DFT results

## cubic O8Sr6Zr [Fm-3m]
diffusion Monte Carlo on cohesion (with LDA's fixed nodes, against r2SCAN) results
DMC correction to the cohesive energy: -0.07 eV/atom

## rock-salt BaTe [Fm-3m]
diffusion Monte Carlo on cohesion (with LDA's fixed nodes, against r2SCAN+rVV10) results
DMC correction to the cohesive energy: -0.20 eV/atom

## dolomite (calcium magnesium dicarbonate)
diffusion Monte Carlo on cohesion (with LDA's fixed nodes, against r2SCAN) results
DMC correction to the cohesive energy: -0.07 eV/atom

## CaAl2O4 [P21/m]
diffusion Monte Carlo on cohesion (with LDA's fixed nodes, against r2SCAN) results
DMC correction to the cohesive energy: -0.05 eV/atom

## monoclinic BaP3 [C2/m]
diffusion Monte Carlo on cohesion (with LDA's fixed nodes, against r2SCAN) results
DMC correction to the cohesive energy: -0.11 eV/atom

## monoclinic Al3H2KO12Si3 [Cc]
diffusion Monte Carlo on cohesion (with LDA's fixed nodes, against r2SCAN) results
DMC correction to the cohesive energy: 0.02 eV/atom

## cubic calcium difluoride (CaF2) [Fm-3m]
diffusion Monte Carlo on cohesion (with LDA's fixed nodes, against r2SCAN) results
DMC correction to the cohesive energy: -0.11 eV/atom

## triclinic (C4H6O4)(CH4ON2) [P-1]
diffusion Monte Carlo on cohesion (with LDA's fixed nodes, against r2SCAN+rVV10) results
DMC correction to the cohesive energy: -0.04 eV/atom

## sodalite-type Al6O12Sr4Te
diffusion Monte Carlo on cohesion (with LDA's fixed nodes, against r2SCAN) results
DMC correction to the cohesive energy: -0.03 eV/atom

## CaBeSbH [P3m1]
diffusion Monte Carlo on cohesion (with LDA's fixed nodes, against r2SCAN) results
DMC correction to the cohesive energy: -0.21 eV/atom

## cubic Al6Ca4O12S [I-43m]
diffusion Monte Carlo on cohesion (with LDA's fixed nodes, against r2SCAN) results
DMC correction to the cohesive energy: -0.05 eV/atom

## beta-strontium carbodiimide [R-3m]
diffusion Monte Carlo on cohesion (with LDA's fixed nodes, against r2SCAN) results
DMC correction to the cohesive energy: -0.10 eV/atom